With LDA, we obtain for TiPS3 (R-3, rhombohedral) (-2% (0001) biaxial strain) a net moment of 0.0 μB/atom.
Calculations on AgCuAl2 (Pmmm) with PBEsol yield a lowest optical phonon at the zone centre (negative if imaginary) of 79.08 cm⁻¹.